r²SCAN+rVV10 gives the band of the Si-H stretch of SiH bonded to three Si (one mode per cell) at the reacting site after the step GeH4(g) → GeH3* + H* (at the two atoms of one dimer (bare Si and bare Si)) on adsorbate-free Si(001)-(2x1) (2.4 nm² cell) (remark: not checked against measurements; this method's intensities are noisy on Si and Ge, and weak ones by twofold or more; the product may have lower forms) an out-of-plane IR intensity per cell of 8.8 km/mol.
rev-vdW-DF2 predicts that the band of the rock of PH2 bonded to Ge (one mode per cell) at the reacting site after the step PH3(g) → PH2* + H* (at two bonded surface atoms (bare Ge and bare Ge)) on H-terminated Ge(110) (apart from the reaction site) (1.4 nm² cell) (remark: not checked against measurements; the product may have lower forms) has an out-of-plane IR intensity per cell of 0.0 km/mol.
rev-vdW-DF2 gives the band of the Si-O stretch of OH bonded to Si (mixed with the motion of the slab's own bonds; bend of OH bonded to Si; the lower in wavenumber of 2 such; 3 modes per cell) at the reacting site after the step O-H* + HfCl4 → O-HfCl3* + HCl on a-SiO$_2$ (4.1 OH/nm²) (1.5 nm² cell) (remark: not checked against measurements; one small patch, and a learned potential made the glass; the product may have lower forms) an out-of-plane IR intensity per cell of 57 km/mol.
DFT-PBEsol predicts that the band of the bend of CH bonded to two C and Ru (the 6th highest in wavenumber of 7 such; 2 modes per cell) at the reacting site after the step aniline → NHPh* + H* (aniline dissociates at a bond to H) on bare Ru(0001) surface (1.0 nm² cell) (remark: not checked against measurements; the product may have lower forms) has an out-of-plane IR intensity per cell of 0.2 km/mol.
DFT-PBEsol gives the band of the antisymmetric deformation of CH3 bonded to Si (6 modes per cell) at the reacting site after the step N-H* + SiMe3Cl → N-SiMe3* + HCl on β-Si$_3$N$_4$(0001) surface terminated with 6.0 NH$_2$ and 6.0 NH per nm² (1.5 nm² cell) (remark: not checked against measurements; the product may have lower forms) an out-of-plane IR intensity per cell of 6.1 km/mol.
DFT-PBEsol gives the band of the twist of CH2 bonded to C and N (3 modes per cell) at the reacting site after the step N-H* + Hf(NEtMe)4 → N-Hf(NEtMe)3* + HNEtMe on AlN(10$\bar{1}$0) with all Al on-top sites singly occupied by NH$_2$ and all N on-top sites by H (0.9 nm² cell) (remark: not checked against measurements; the product may have lower forms) an out-of-plane IR intensity per cell of 3.9 km/mol.
DFT-PBEsol predicts that the band of the antisymmetric C-F stretch of CF bonded to C and two F (mixed with the skeletal bend at C bonded to C and three F; the higher in wavenumber of 2 such; one mode per cell) at the reacting site after the step OH* + CF3COOH → O2CCF3* + H2O on HfO$_2$($\bar{1}$11) (monoclinic, hydroxylated, terminal OH 2.3/nm², bridging OH 2.3/nm²) (1.3 nm² cell) (remark: not checked against measurements; the product may have lower forms) has an out-of-plane IR intensity per cell of 120 km/mol.